{"compound": "Ti5Ga2C3", "space_group": "R-3m", "method": "GGA-PBEsol", "a-axis lattice constant [Å]": 3.053, "c [Å]": 47.14, "calculated density [g cm⁻³]": 5.432, "nearest-neighbor distance averaged over all atoms [Å]": 2.231}
{"compound": "tetragonal Ru2Co11NiZn2", "space_group": "I4/mmm", "system": "-2% biaxial strain in the (001) plane", "method": "GGA-PBEsol", "a-axis lattice constant [Å]": 4.904, "c [Å]": 14.36, "calculated density [g cm⁻³]": 10.00, "nearest-neighbor distance averaged over all atoms [Å]": 2.450, "minimum distance from Zn to its nearest neighbors [Å]": 2.452, "largest Zn–ligand distance in the first coordination shell [Å]": 2.508}
{"compound": "hemusite (Cu6SnMoS8)", "method": "HSE", "a-axis lattice constant [Å]": 10.88, "calculated density [g cm⁻³]": 4.399, "nearest-neighbor distance averaged over all atoms [Å]": 2.302, "minimum distance from S to its nearest neighbors [Å]": 2.232, "largest S–ligand distance in the first coordination shell [Å]": 2.420, "observed": "Cu6SnMoS8 (hemusite): density 4.47 g/cm³"}
{"compound": "trigonal LaLuAl2O6", "space_group": "P-3m1", "system": "at 5 GPa", "method": "HSE", "a-axis lattice constant [Å]": 3.510, "c [Å]": 11.30, "calculated density [g cm⁻³]": 6.388, "nearest-neighbor distance averaged over all atoms [Å]": 1.923, "minimum distance from La to its nearest neighbors [Å]": 2.335, "largest La–ligand distance in the first coordination shell [Å]": 2.335}